DFT results

Formula, measured, Functional, Remark, Result
LaGe on Si(111), -, r2SCAN with HSE06 band edges, -, n-type SBH 0.245 eV; p-type SBH 0.874 eV
Ru(0001) bonded to SrO(001), -, r2SCAN+rVV10 with HSE06 band edges, -, n-type SBH 3.00 eV
ML PdSe2 supported on Sn(101), -, r2SCAN+rVV10 with HSE06 band edges, "this method failed a lab check: a barrier's change between two contacts, against spectra", n-type SBH 0.660 eV; p-type SBH 1.58 eV
TiN(100) (Fm-3m)/ZrO2(111) (Fm-3m) Schottky contact, "TiN on ZrO2: Schottky barrier for electrons 2 eV (film, in ZrO2/SrO/ZrO2 capacitor stack, approximate, internal photoemission)", r2SCAN+rVV10 with HSE06 band edges, this method failed a lab check: a barrier's change between two metals on one substrate, n-type SBH 0.375 eV; p-type SBH 4.62 eV
P-6m2 WC(10-10) on I23 Bi12GeO20(110), -, r2SCAN+rVV10 with HSE06 band edges, this method failed a lab check: a barrier's change between two metals on one substrate, n-type SBH 2.34 eV; p-type SBH 1.03 eV
I4/mcm CuAl2(101) on Fm-3m MgO(100), -, r2SCAN+rVV10 with HSE06 band edges, this method failed a lab check: a barrier's change between two metals on one substrate, n-type SBH 2.65 eV; p-type SBH 4.05 eV
Hf(0001) (P63/mmc)/PtS2(0001) (P-3m1) Schottky contact, -, r2SCAN+rVV10 with HSE06 band edges, this method failed a lab check: a barrier's change between two metals on one substrate, n-type SBH 0.579 eV; p-type SBH 0.621 eV
Pm-3m FeCo(110) on P63/mmc AgCoO2(10-10), -, r2SCAN+rVV10 with HSE06 band edges, this method failed a lab check: a barrier's change between two metals on one substrate, n-type SBH 1.38 eV; p-type SBH 1.42 eV
Au(100) (Fm-3m)/TeO2(101) (P41212) Schottky contact, -, r2SCAN+rVV10 with HSE06 band edges, this method failed a lab check: a barrier's change between two metals on one substrate, n-type SBH 1.84 eV; p-type SBH 2.29 eV
Ag(110) (Fm-3m)/InBO3(10-11) (R-3c) Schottky contact, -, r2SCAN+rVV10 with HSE06 band edges, this method failed a lab check: a barrier's change between two metals on one substrate, n-type SBH 1.35 eV; p-type SBH 3.41 eV
V3B2(100) (P4/mbm)/Te(10-10) (P3121) Schottky contact, -, r2SCAN+rVV10 with HSE06 band edges, this method failed a lab check: a barrier's change between two metals on one substrate, n-type SBH 0.250 eV; p-type SBH 0.162 eV
PtSi(101) (Pnma)/CaCd2P2(0001) (P-3m1) Schottky contact, -, r2SCAN+rVV10 with HSE06 band edges, this method failed a lab check: a barrier's change between two metals on one substrate, n-type SBH 1.07 eV; p-type SBH 0.545 eV
Pm-3n W(100) on F-43m SiC(100), "W on SiC: Schottky barrier for holes 1.89 eV (p-type, CVD W); W on SiC (4H): Schottky barrier for electrons 1.17 eV (film, (0001) face, n-type, as deposited, I-V)", r2SCAN+rVV10 with HSE06 band edges, this method failed a lab check: a barrier's change between two metals on one substrate, n-type SBH 0.461 eV; p-type SBH 1.76 eV
Dy(0001) (P63/mmc)/SiSe2(010) (Ibam) Schottky contact, -, r2SCAN+rVV10 with HSE06 band edges, this method failed a lab check: a barrier's change between two metals on one substrate; 4f levels left out, n-type SBH 0.839 eV; p-type SBH 1.82 eV
Fm-3m HfN(100) on I4/mmm SnF4(001), -, r2SCAN+rVV10 with HSE06 band edges, this method failed a lab check: a barrier's change between two metals on one substrate, n-type SBH -0.0625 eV; p-type SBH 5.61 eV
Ta(111) (Im-3m)/Ga4GeO8(20-1) (C2/m) Schottky contact, -, r2SCAN+rVV10 with HSE06 band edges, this method failed a lab check: a barrier's change between two metals on one substrate, n-type SBH 0.169 eV; p-type SBH 4.08 eV
Cu3Al(021) (Pmmn)/SrIn2P2(0001) (P63/mmc) Schottky contact, -, r2SCAN+rVV10 with HSE06 band edges, this method failed a lab check: a barrier's change between two metals on one substrate, n-type SBH 0.925 eV; p-type SBH 0.0772 eV
GaSb(001) contacted by Sm, -, r2SCAN with HSE06 band edges, this method failed a lab check: a barrier's change between two contacts on one III–V crystal; this method failed a lab check: a barrier's change between two nitrides or other such compounds on Si or Ge; 4f levels left out, n-type SBH 0.0418 eV; p-type SBH 0.496 eV
Al(110) (Fm-3m)/AgInTe2(110) (I-42d) Schottky contact, "Al on AgInTe2: Schottky barrier for holes 0.28 eV (ideality factor above 2.39, IPEYS)", r2SCAN+rVV10 with HSE06 band edges, this method failed a lab check: a barrier's change between two metals on one substrate, n-type SBH 0.0793 eV; p-type SBH 0.717 eV
Fd-3m PrMg2(100) on P63mc CdS(10-10), -, r2SCAN+rVV10 with HSE06 band edges, this method failed a lab check: a barrier's change between two metals on one substrate; 4f levels left out, n-type SBH -0.143 eV; p-type SBH 2.33 eV
monolayer HfS2 on Y(0001), -, r2SCAN+rVV10 with HSE06 band edges, "the sheet didn't stay whole; this method failed a lab check: a barrier's change between two contacts, against spectra", n-type SBH 0.314 eV; p-type SBH 1.74 eV
Cu(111) (Fm-3m)/CaZn2P2(0001) (P-3m1) Schottky contact, -, r2SCAN+rVV10 with HSE06 band edges, this method failed a lab check: a barrier's change between two metals on one substrate, n-type SBH 0.681 eV; p-type SBH 0.815 eV
TiN(001) bonded to LaAlO3(11−20), -, r2SCAN+rVV10 with HSE06 band edges, -, n-type SBH 0.713 eV
a-AlErO3 on a GaN substrate, -, r2SCAN with hybrid band edges, a learned potential made the glass; this method failed a lab check: barrier for electrons; 4f levels left out, conduction band discontinuity (AlErO3 minus GaN) 2.07 eV